crystal  symmetry  case  method  remark  highest long-lived on-site d-electron moment in the paramagnetic (PM) phase [Bohr magnetons]  largest unscreened (instantaneous) d-shell local moment [Bohr magnetons]
orthorhombic nickel selenite (100)  Pnma, no. 62  11.7 Å thin film  PBEsol+DMFT  not the ground state  1.893  1.924
CuNiO2  P63/mmc  Co substituting for Ni, 1 in 8  PBEsol+DMFT  -  1.567  1.736
cubic TaRuNi4  F-43m, no. 216  neutral Ru-on-Ta antisite defect, 24-atom supercell  PBEsol+DMFT  -  0.290  1.596
BaSr2Mn2Si4O14  C2  -  PBEsol+DMFT  -  3.922  4.000